Calculated properties

Task: estimate the r2SCAN+rVV10 result for Hf(OEt)4 adsorbed on bare Mo(110) (undissociated, 0.65 molecules/nm²).
Answer: minimum Hf-Mo distance between adsorbate Hf and surface Mo 2.79 Å, minimum O-Mo distance between adsorbate O and surface Mo 2.11 Å, maximum adsorption-induced Hf–O bond length change 0.214 Å and maximum adsorption-induced C–O bond length change 0.034 Å